Calculated properties

EtCOOH adsorbed on amorphous SiO2 with 4.1 F per nm², coverage 0.69 per nm², intact by HSE06-D3//r²SCAN+rVV10 (remark: not checked against measurements; one small patch, and a learned potential made the glass; the surface is metastable, as it has a lower form) → E_ads (negative for stable adsorption) -0.66 eV